Computed values

We ran GGA-PBE on ordered In0.125Al0.875P0.625As0.375 (space group Cm) (keeping the InGa7P5As3 lattice) and found that its average electron effective mass is 0.35 m_e. When TiRuTe (space group F-43m) (+4.5% (111) biaxial strain, out-of-plane dimension fixed) is calculated with GGA-PBE, the hole effective mass m_h* harmonically averaged over directions is 0.576 m_e, the strain-induced change in total energy is 69.56 meV/atom and the average in-plane stress (σ_xx + σ_yy)/2 (tensile > 0) is 11.48 GPa. When ScInSi2O7 (space group C2) is calculated with GGA-PBEsol, the lattice parameter a is 6.563 Å, the lattice parameter b is 8.560 Å, the c lattice constant is 4.709 Å, the mass per unit volume is 4.220 g/cc, the average nearest-neighbor distance is 1.718 Å and the conventional unit cell angle β is 102.7 °. Experimentally, Si3N4 (amorphous) has an electron mass of 0.5 m_e (film, approximate value). We ran r²SCAN+D4 on willemite-II trisilicon tetranitride (strained +2.25% in shear between [001] and [110]) (remark: doubtful) and found that its average electron effective mass is 0.80 m_e. When ordered Ge0.25Si0.75 (space group P-4m2) (+2% (100) biaxial strain, out-of-plane dimension fixed) is calculated with GFN1-xTB (tight binding), the frequency of the lowest Γ-point optical mode (negative values denote imaginary frequencies) is 108.5 cm-1. When ordered In1.5Al0.5BP3 (space group Cm) is calculated with PET-MAD-S 1.6 (machine-learned potential), the bulk modulus B_0 is 84 GPa. When Fe2NF2Cl (space group Pmmm) is calculated with GGA-PBEsol (remark: not the ground state), the mass per unit volume is 4.724 g/cc, the average nearest-neighbor distance is 1.983 Å, the lattice parameter a is 2.921 Å, the lattice parameter b is 3.805 Å, the c lattice constant is 6.300 Å and the mean distance d_avg of the 4 nearest atoms from the Fe site is 1.892 Å. We ran PW91 on Ba2LaTaO6 (space group C2/m) ((001) in-plane biaxial strain of +1%) and found that its volume is 16.7 Å3/atom. When a nanosheet of WSSe (ΔL/L_0 = +3% along the in-plane direction orthogonal to a shortest lattice vector, other dimensions clamped) is calculated with PET-OMat-S (machine-learned potential), the frequency of the lowest Γ-point optical mode (negative values denote imaginary frequencies) is 105.3 cm-1. We ran GGA-PBEsol on HfZr2SnO8 (space group Amm2) and found that its first-shell Sn bond distance (max.) is 2.070 Å. When titanium orthosilicate (space group Cmmm) (under uniaxial strain of +1.6% in the [100] direction) is calculated with MACE-MPA-0 (machine-learned potential), the strain-induced change in total energy is 2.962 meV/atom and the longitudinal stress in uniaxial tension (+) or compression (−) is 6.338 GPa. When La5Pb3 (space group P6_3/mcm) is calculated with GGA-PBE, the volume is 35.6 Å3/atom.